{"formula": "Cd1 In1 Te2", "sg": "I-42m", "xc": "r2SCAN+rVV10", "formation energy [eV/atom]": -0.32}